DFT results

r2SCAN run on ZnZr2Ti [P4/mmm] finished: DOS near EF (about ±0.2 eV) = 1.134 states/eV per atom, avg. Fermi velocity vF = 2.773 10⁵ m/s, orientationally averaged unscreened plasma frequency = 4.152 eV, basal-plane Drude plasma energy ħω_p = 4.461 eV, ωp ∥ c = 3.453 eV, product of resistivity and electron mean free path, averaged over directions = 10.01 10⁻¹⁶ Ω m²
PET-MAD-S 1.6 (machine-learned potential) run on monoclinic Mg3HgS3Se [Cm] (remark: without LO-TO splitting) finished: highest optical phonon frequency at Γ = 343 cm-1
Tersoff (force field) run on wurtzite GaN, [1-100] axis strained uniaxially by +1.2% finished: elastic strain energy = 1.343 meV/atom, uniaxial stress σ (positive in tension) = 3.163 GPa
mBEEF run on monoclinic Ca2AgAuP2 [C2/m] finished: DOS near EF (about ±0.4 eV) = 0.082 states/eV per atom